Calculated properties

r2SCAN gives N on O's site in a stack of amorphous SiO2 between TaN(001) electrodes with 4.0 more O per nm² (in amorphous SiO2, 9.5 Å from the outermost electrode layer at interface 1, site with 2 Si nearest neighbours, areal density 8.0×10¹³ cm⁻²) (remark: one site in one model) a shortest bond length of the N atom, to Si of 1.620 Å.